Computed values

formula, symmetry, system, theory, E_vac − E_CBM [eV]
Ga2Al2NP3, "Cm, monoclinic", "(0 1 0)-oriented surface, 3.7 Å film", DFT-HSE06, 3.18
BaZnP (barium zinc phosphide), -, "thin (010)-oriented layer, about 12 Å thick (on the ordered crystal's own axes), with Cu for the outermost Zn", DFT-HSE06, 2.01
HfSnPtSe6 (hafnium tin platinum selenide), "R3, rhombohedral", "two-dimensional crystal, 1 layer", HISS, 4.68
ordered Na0.5Li0.5O, "P63/mmc, hexagonal", "(11-20)-oriented surface, 8.2 Å film", DFT-HSE06, 1.00